* monoclinic Cu3In2O6Sc(010) [No. 12], slab thickness = 4.9 Å: SevenNet-0 (machine-learned potential) surface energy 0.78 J m-2
* alpha-FeNaO2(11-20) [No. 166], slab thickness = 7.6 Å: PET-OMat-S (machine-learned potential) (remark: not the ground state) surface energy 1.16 J m-2
* corundum-type In2O3 [R-3c], (0001) surface, 4.9 Å film: PBE surface energy 1.06 J m-2
* IrO2 [P42/mnm], (100) surface, 13.5 Å film: PBE (remark: doubtful: it includes the strain energy of another functional's geometry) surface energy 1.90 J m-2
* orthorhombic Cl4MnNa2(010) [No. 55], slab thickness = 5.9 Å: BLYP (remark: doubtful: it includes the strain energy of another functional's geometry) surface energy 0.23 J m-2
* chalcopyrite ZnSiP2 [I-42d], (110) surface, 17.2 Å film: SevenNet-0 (machine-learned potential) surface energy 0.63 J m-2
* tetragonal AlCoPt(100) [No. 107], slab thickness = 4.1 Å: PBEsol surface energy 2.23 J m-2
* FeSb [P63/mmc], (11-20) surface, 4.0 Å film: PET-OMat-S (machine-learned potential) surface energy 0.88 J m-2
* B11 TiAg [P4/nmm], (100) surface, 5.7 Å film: LDA (remark: doubtful: it includes the strain energy of another functional's geometry) surface energy 2.03 J m-2
* orthorhombic ordered Hf0.5Ti0.5Si(100) [No. 31], slab thickness = 7.4 Å: rSCAN (remark: doubtful: it includes the strain energy of another functional's geometry) surface energy 1.98 J m-2
* rhombohedral ordered Mg0.25Zn0.75O(11-20) [No. 160], slab thickness = 6.4 Å: PBE (remark: doubtful: it includes the strain energy of another functional's geometry) surface energy 1.03 J m-2
* trigonal AlGaPSb(11-20) [No. 156], slab thickness = 8.3 Å: revPBE (remark: doubtful: it includes the strain energy of another functional's geometry) surface energy 0.31 J m-2